formula & symmetry & theory & bulk modulus [GPa] \\
\hline
Ru₄CeP₁₂ & Im-3 & DFT-r2SCAN & 174 \\
EuB$_5$O$_7$F$_3$ & Cmc2$_1$ & DFT-r2SCAN & 38 \\
BaCaRhGa & R3m & r2SCAN+rVV10 & 27 \\
KTeOF$_3$ & P4$_2$/n & DFT-r2SCAN & 25 \\
Sr4Al6MoO16 & I-4m2 & DFT-r2SCAN & 94 \\
CaThBr$_6$ & Pmma & r2SCAN+rVV10 & 27 \\
Mn$_2$PdS$_4$ & Fd$\bar{3}$m & DFT-r2SCAN & 81 \\
Tl$_3$TaSe$_3$S & R3m & r2SCAN+rVV10 & 26 \\